DFT results

BiBr3 [P6322] (-1.5% biaxial strain in the (0001) plane) was studied in r2SCAN+D3(BJ), where its a-axis lattice constant equals 6.825 Å, its lattice parameter c equals 6.562 Å, its ρ equals 5.629 g/cm³, its mean NN distance equals 2.863 Å, its d_min(Bi–first shell) equals 2.863 Å and its largest Bi–ligand distance in the first coordination shell equals 2.863 Å. Measurements on unstrained BiBr3 (P21/c) find a density of 5.7 g/cm³ (298 K).

Sn2PtS3Se3 [Cm] (biaxial ε_∥ = +0.8%, (001) plane) was studied in r2SCAN+rVV10, where its a-axis lattice constant equals 19.27 Å, its lattice parameter b equals 3.732 Å, its lattice parameter c equals 5.843 Å, its ρ equals 6.052 g/cm³, its mean NN distance equals 2.527 Å and its d_min(Se–first shell) equals 2.518 Å.

Cs2Zn3ZrF12 [R-3m] was studied in DFT-r2SCAN, where its a-axis lattice constant equals 7.396 Å, its ρ equals 4.247 g/cm³, its mean NN distance equals 2.112 Å and its d_min(Zn–first shell) equals 1.974 Å.

Within DFT-PBEsol, Zr4In2BO [P-3m1] (at 6 GPa) is found to have an a-axis lattice constant of 3.337 Å, a lattice parameter c of 14.37 Å, a ρ of 7.443 g/cm³, a mean NN distance of 2.468 Å, a d_min(In–first shell) of 3.030 Å and a largest In–ligand distance in the first coordination shell of 3.337 Å.

Li2Ca2SbAs [Pmm2] (-2.4% uniaxial strain parallel to [100]) was studied in DFT-PBE, where its a-axis lattice constant equals 4.091 Å, its lattice parameter b equals 4.454 Å, its lattice parameter c equals 7.725 Å, its ρ equals 3.429 g/cm³, its mean NN distance equals 2.741 Å and its d_min(Ca–first shell) equals 3.144 Å.

Within PBE+D3(BJ), W2S3Se [Cm] (at 4 GPa) is found to have an a-axis lattice constant of 11.94 Å, a lattice parameter b of 3.158 Å, a lattice parameter c of 5.465 Å, a ρ of 8.852 g/cm³, a mean NN distance of 2.415 Å and a d_min(W–first shell) of 2.393 Å.

Within DFT-PBEsol, γ-TiCu is found to have an a-axis lattice constant of 3.079 Å, a lattice parameter c of 5.835 Å, a ρ of 6.687 g/cm³ and a mean NN distance of 2.567 Å. As measured, it has a = 3.11 Å (TiCu type (B11), Ti-rich side). As measured, TiCu (amorphous) has a density of 6.25 g/cm³.

Within PBE+D3(BJ), AlB7P8 [Imm2] (at 1 GPa) is found to have an a-axis lattice constant of 3.262 Å, a lattice parameter b of 26.63 Å, a lattice parameter c of 5.752 Å, a ρ of 2.329 g/cm³, a mean NN distance of 1.877 Å and a d_min(Al–first shell) of 2.062 Å.